hybrid DFT (HSE06) gives an aluminum substitutional on carbon in 4H-silicon carbide (polytype: 4H, site: C (hexagonal), charge: -1 e) (remark: from a small supercell, whose images affect the defect strongly) an Al self-force constant along the softest principal axis of 24.4 eV/Å², an intermediate principal on-site spring constant k$_{mid}$ of aluminum of 25.1 eV/Å² and an on-site force constant of Al along the stiffest direction of 25.1 eV/Å².